Computed values

formula, system, functional, remark, result
pristine Mo(110), "ordered monolayer of the amine C18H39N (R-NH2 → RNH2*, R = octadecyl), 4.09 molecules per square nanometre, with 2 in the computational cell", rev-vdW-DF2, this kind of calculation missed its lab check; such tilts were far too large, average chain tilt angle with respect to the surface normal 45.5 °
α-cristobalite SiO2(101) with 4.9 F per nm², "reaction Si* + F* + Hacac(g) → Si(acac)* + HF(g) at a top Si atom (originally bonded to 3 O and 1 F), 1.63 nm² cell", r2SCAN+rVV10, not checked against measurements, reaction energy for uptake of the ligand 0.46 eV
polar orthorhombic (space group No. 29) ZrO2 co-substituted with Gd (3.12% of cation sites) and Ga (3.12% of cation sites) plus compensating O-site vacancies (1.56% of O sites), "mechanically free, single SQS configuration Zr30GdGaO63, uniform polarization flip, spacer layers turn polar and polar layers turn into spacers", r2SCAN, the same calculation in r2SCAN+rVV10 missed its lab check; real films switch at far lower fields, "intrinsic coercive field from the maximum slope of the switching path, forward 5.7 MV/cm; backward-switching intrinsic E_c, from the steepest gradient of the energy–polarization path 5.1 MV/cm"
"thermal ALD of WSi2 on Si-terminated tetragonal WSi2(112) from W(CH3)6, then SiHCl3, then H2", "doses: 10 Pa for 2 s then 100 Pa for 10 s then 100 Pa for 10 s, with 5 s purges", a mean-field microkinetic model on rev-vdW-DF2 (worse than guessing on published processes), "this model missed its lab check; growth from the precursor alone may be false; the model has no sink for the precursor's carbon, so any that stays limits growth; saturation is unsure, as dense layers rebuild the surface; no growth of WSi2, with solid C favoured; that may be false, as this functional puts deposition too far uphill", net areal density of Si atoms added per cycle at 100 °C 0.00 atoms/nm²; net areal density of W atoms added per cycle at 100 °C 0.00 atoms/nm²; net areal density of Si atoms added per cycle at 200 °C 0.00 atoms/nm²; net areal density of W atoms added per cycle at 200 °C 0.00 atoms/nm²
O_i in a-In-Ga-Zn-O (In:Ga:Zn = 4:1:1), "site where the 0 charge state forms a peroxide anion, each O coordinated to two In, at 2.10 and 2.37 Å for one O and 2.23 and 2.28 Å for the other", HSE06 (relaxed in HSE06), "a learned potential made the glass; not checked against measurements, and a related check on crystals missed; one site in one model; a lower form of another sort isn't counted", effective electron–electron correlation energy U -1.04 eV
gas-phase dissociation Mo(EtCp)(CO)(NO) → Mo(EtCp)(CO) + NO, -, B2GP-PLYP-D3(BJ)//ωB97X-D3(BJ), not checked against measurements; spin-contaminated, "bond strength (BDE, 0 K) 3.92 eV"
reaction Ti(N(CH3)2)4* → Ti(N(CH3)2)3* + N(CH3)2* on Si-terminated C54-TiSi2(111) precovered with 8.8 Cl per nm², periodic surface cell of 1.82 square nanometres, r2SCAN+rVV10//rev-vdW-DF2, "the same calculation in rev-vdW-DF2 missed its lab check on clean surfaces' barriers; the surface itself rearranges; the layer rearranges into a higher form than its reference, and a lower one may exist; may include a further rebuilding of the surface; the clean surface was searched harder than the layer; only an estimate, as no saddle converged; it binds differently on the clean surface", "transition-state energy relative to that on the clean surface, both referenced to the gas phase 1.18 eV"
gaseous ZrEtCl⁻, "doublet, anion of: chloro(ethyl)zirconium", ωB97X-D3(BJ), -, ZPVE 1.705 eV
a Ge dangling bond (backed by three Ge) near the interface of Al2O3 on Ge(001), "0.7 Å into the Ge from interface 1, the upper (001) face of Ge against Al2O3, total charge +1, reaction: Ge-H + H on an anion → bare Ge + H2", HSE06 + transition-state theory with a kT/h prefactor, one path at one site in one model; an end point may not be fully relaxed; the reactants have a lower arrangement; not checked against measurements, log10 of the zero-point-energy-corrected forward reaction frequency in Hz (s⁻¹) at 125 °C -14.5; log10 of the zero-point-energy-corrected forward reaction frequency in Hz (s⁻¹) at 400 °C -3.1
bare monoclinic HfO2(-111), "Cl atom (bonded to 2 Hf of the surface) of the adsorbed product of the step MoO2Cl2 → MoO2Cl* + Cl*, coverage 0.76 per nm²", r2SCAN+rVV10, the product may have lower forms, min. Cl-Hf bond length (to surface) 2.57 Å; d_max(Cl–Hf_surf) 2.94 Å; z coordinate relative to the highest non-hydrogen atom of the slab without adsorbate 0.9 Å
Pd ad-cluster of 2 atoms on Ru(0001), "lowest-energy geometry found, no chemical reaction with the support", RPBE, the same calculation in r2SCAN+rVV10 missed its lab check; this method wrongly makes the bulk metal magnetic, energy per metal atom referenced to the bulk phase of the metal -0.05 eV
amorphous InGaO_x (In/Ga = 3/1), "In atom (bonded to 6 O; 3.92 Å from the defect) at an O vacancy holding one H (charge +1; as H on metal; the missing O was bonded to 1 In and 2 Ga; nearest metals Ga at 2.1 Å, In at 2.3 Å, Ga at 2.7 Å, Ga at 3.3 Å and In at 3.5 Å)", r2SCAN, "not checked against measurements; a learned potential made the glass; without the cell's charged background, about 0.2 eV higher per unit of positive charge; with the core hole its sign may differ", initial-state In 1s core-level shift (CLS) from the mean In binding energy in the defect-free film 0.34 eV; initial-state In 1s core-level binding energy shift relative to the same atom in the defect-free structure 0.14 eV